Computed values

According to DFT-r2SCAN, Pd1 Sn2 (Pa-3, no. 205) has a mass per unit volume of 8.12 g/cm³, a decomposition energy (negative if stable) of 130 meV per atom, an energy of cohesion of 3.75 eV per atom and a Fermi-level density of states of 0.52 per eV per atom.

At the DFT-r2SCAN level, silver subfluoride (Ag2F) shows a magnetic moment of 0.00 μ_B/atom.

According to DFT-PBEsol, Li3 O9 Ti4 (C2/m, no. 12) has a magnetic moment of 0.00 μ_B/atom.

At the r²SCAN+rVV10 level, Cd1 Cl3 Cs2 I1 (P2_1/m, no. 11) shows a mass per unit volume of 3.79 g/cm³, a decomposition energy (negative if stable) of 41 meV per atom and an energy of cohesion of 2.99 eV per atom.

At the DFT-HSE06 level, Cd3 Cs1 Lu1 S5 (R3m, no. 160) shows a calculated minimum direct band gap of 2.68 eV.

According to DFT-HSE06, Cr1 Mo1 O6 Sb2 (R3, no. 146) has a calculated minimum direct band gap of 2.30 eV.

According to DFT-r2SCAN, Mn4VS8 (F-43m) has a ΔE_f of -0.87 eV per atom.

At the r²SCAN+rVV10 level, NbNi5I2 (I4/mmm) shows a mass per unit volume of 7.68 g/cm³, a decomposition energy (negative if stable) of 181 meV per atom, an energy of cohesion of 4.37 eV per atom and a Fermi-level density of states of 0.50 per eV per atom.

According to DFT-r2SCAN, Ag1 Cs1 F5 (Cmmm, no. 65) has a mean atomic volume of 18.0 Å3/atom.

At the r²SCAN+D4 level, Hg3 I1 O2 (P-1, no. 2) shows a magnetic moment of 0.00 μ_B/atom.

At the DFT-HSE06 level, Ag2 Cs1 I3 (Cmcm, no. 63) shows a calculated minimum direct band gap of 3.31 eV.

At the r²SCAN+U level, Co1 Ni1 O6 Te2 (P2_1, no. 4) shows a calculated minimum direct band gap of 3.12 eV.

According to r²SCAN+rVV10, Sr(H2PO2)2 (C2/c) has a ΔE_f of -1.66 eV per atom.

According to DFT-r2SCAN, P1 Pt1 Sr1 (P-6m2, no. 187) has a mass per unit volume of 7.90 g/cm³, a decomposition energy (negative if stable) of 13 meV per atom, an energy of cohesion of 4.86 eV per atom and a Fermi-level density of states of 0.38 per eV per atom.

At the DFT-r2SCAN level, Ba2CeZrO6 (C2/m) shows a magnetic moment of 0.00 μ_B/atom.

At the r²SCAN+U level, Fe1 In1 O6 Zn3 (R3m, no. 160) shows a magnetisation μ₀M with spins free to rotate of 0.00 T and a net moment per magnetic atom from an unconstrained noncollinear calculation of 0.00 μB.